Compound & Symmetry & Theory & Energy of formation [eV per atom] \\
\hline
HfTa9O25 (hafnium tantalum oxide) & P-1 & r2SCAN & -3.06 \\
GdAg12Cd5GaSn5Te12Se12 & P1 & r2SCAN+rVV10 & -0.35 \\
Ca4Bi9CdSbO30 & P3 & r2SCAN+rVV10 & -1.49 \\
HfVO4 (hafnium vanadium oxide) & C2/m & r2SCAN & -3.14 \\
TlTaNb12O33 (thallium tantalum niobium oxide) & Pmmm & r2SCAN & -2.82 \\
RbBiF4 (rubidium bismuth fluoride) & R-3m & r2SCAN+U & -2.76 \\
Ni2GaSi3 & C2221 & r2SCAN & -0.32 \\
CeIn4Al3(BO3)8 & R-3 & HSE06 & -2.48 \\